First-principles data

ZrSnGeSi₃N₈ (R3m), uniaxial [0001] strain of +2.4% by DFT-LDA => electron band mass 0.18 mₑ